* Hf3AsN (space group Cmcm): r²SCAN bulk modulus 183 GPa
* LaPt5 (21-30) (space group P6/mmm): r²SCAN surface energy 1.8 J/m²
* Ba2CaTi3O9 (space group P4/mmm): HSE06 calculated least direct gap 3.50 eV
* BaAg2GeTe4 (space group I222): HSE06 net moment 0.0 μB per atom
* NaZr3Te6 (space group P-3m1): optB86b-vdW elongation of the equilibrium shape 1, flatness of the equilibrium shape 2.39, share of the equilibrium shape on its main form of face 50 %, mean surface energy of the equilibrium shape 0.40 J/m², formation energy of a 5 nm particle -0.815 eV per atom, sphericity of the equilibrium shape 0.80
* Au8Sc7NbS16 (space group C2/m): r²SCAN largest atomic moment 1.04 μB, magnetisation 0.00 T, lead of parallel spins over the best other order -9 meV per magnetic atom
* ScPd7Si2 (space group I4/mmm), H interstitial defect: r²SCAN binding energy of one added H atom -0.14 eV, volume that one added H atom takes up 1.8 Å³, change of the cell's net moment with one H atom added 0.00 μB
* Pd8OsSe15 (space group R3): r2SCAN+rVV10 bulk modulus 83 GPa
* BaCa7Ta12O38 (space group R3): r²SCAN net moment 0.0 μB per atom
* HfIrGa (space group P-62m): r²SCAN volume 17 Å³ per atom
* Mg3NF3 (space group Pmmm): HSE06 calculated least direct gap 3.50 eV, density 3.10 g/cm³, energy above competing phases 67 meV/atom [experiment: Mg3NF3 (cubic, Pm-3m): density = 3.18 g/cm³ (X-ray density, powder X-ray diffraction)]
* CaTaO4 (110) (space group P-1): r2SCAN+rVV10 semilocal electron affinity 2.61 eV, semilocal ionisation energy 6.59 eV